NaCu<sub>4</sub>SO<sub>3</sub> (space group P3m1, No. 156) by MACE-MPA-0 (machine-learned potential) (remark: doubtful: the cell and its end members may not have kept one structure) => energy relative to the composition-weighted average of NaCu<sub>4</sub>S<sub>4</sub> and NaCu<sub>4</sub>O<sub>4</sub> in their P-3m1 forms 60.02 meV/atom